Computed values

| crystal | space group | system | functional | result | measured |
|---|---|---|---|---|---|
| SrNiF6 | R-3m, No. 166 | P = 8 GPa | GGA-PBEsol | lowest Γ-point phonon frequency excluding acoustic modes (imaginary reported as negative) -87.32 cm-1 | - |
| Sc2O3 | C2/m, No. 12 | - | r²SCAN | lowest Γ-point phonon frequency excluding acoustic modes (imaginary reported as negative) 104.4 cm-1; average ε_∞ 4.278; static refractive index n(0) averaged over directions 2.068 | Sc2O3 (Ia-3): electronic permittivity = 3.96 (square of refractive index); Sc2O3 (cubic, Ia-3): refractive index = 1.9943 (at 589 nm) |
| CoNi2 | I4/mmm, No. 139 | - | SevenNet-0 (machine-learned potential) | lowest Γ-point phonon frequency excluding acoustic modes (imaginary reported as negative) 163.4 cm-1 | - |
| SrOs2O6 | P-31m, No. 162 | biaxial ε_∥ = +1.5%, (0001) plane | SevenNet-l3i5 (machine-learned potential) | lowest Γ-point phonon frequency excluding acoustic modes (imaginary reported as negative) 99.91 cm-1 | - |
| ZnIn2Se4 | P-42m, No. 111 | - | HSE | lowest Γ-point phonon frequency excluding acoustic modes (imaginary reported as negative) 57.66 cm-1 | - |
| Ca4BiTe2Br | I4/mmm, No. 139 | P = 0.5 GPa | HSE | lowest Γ-point phonon frequency excluding acoustic modes (imaginary reported as negative) 50.90 cm-1 | - |
| In3Al2Sb2As3 | R3m, No. 160 | uniaxial strain ∥ [1-100]: -1% | PET-MAD-S 1.6 (machine-learned potential) | lowest Γ-point phonon frequency excluding acoustic modes (imaginary reported as negative) 29.74 cm-1 | - |
| MnB2 | P63/mmc | on the lattice of WB2 | GGA-PBEsol | lowest Γ-point phonon frequency excluding acoustic modes (imaginary reported as negative) 84.45 cm-1 | - |